{"compound": "β-silicon nitride", "system": "C interstitial, charge +3, spin 1/2, about Cs symmetry, nucleus: N with 3 Si at 1.72 to 1.75 Å, 2.61 Å from the atom with the most spin", "method": "r2SCAN on HSE06 geometries", "¹⁴N nuclear quadrupole coupling constant [MHz]": -2.14, "integrated spin magnetization in the atom's Voronoi volume [electrons]": 0.021}